[HSEsol] tetragonal Co₈Ta in I4/mmm, No. 139, (110) surface plane, 10.6 Å thick film: D(E) averaged from about 0.2 eV below to about 0.2 eV above EF = 0.347 states/eV per atom, spin polarization ratio near the Fermi energy = -3.78 %, maximum local spin moment = 1.906 Bohr magnetons
[HSE12s] hexagonal MnTaGe in P6̄2m, No. 189, (101̄0) surface plane, 22.2 Å thick film: calculated E_gap = 0.00 eV
[HSE06] MnFe4 in R-3m, (0001) surface, 12.1 Å film: calculated E_gap = 0.00 eV
[HSE06] ScNi2Au in P4/mmm, neutral Au-on-Ni antisite, 32-atom cell, from the pure elements (remark: doubtful: it includes the strain energy of another functional's geometry): energy of formation = 0.71 eV